Computed values

Cu (Fm-3m), N-S pair (interstitial N and S on Cu's site), 108-site supercell, 2.74 Å apart, sharing no host neighbours, N beside 5 Cu | r2SCAN meta-GGA | change in total relaxation volume on association of the two defects 2.7 Å3 | greatest distance moved by a host atom 0.32 Å | Bader charge on N -1.12 e | closest N-Cu contact 1.84 Å | Bader charge on S -0.70 e | closest S-Cu contact 2.24 Å